Calculated properties

Within hybrid DFT (HSE06), MgHg2Te3 (Imm2) is found to have a calculated smallest direct gap of 0.939 eV.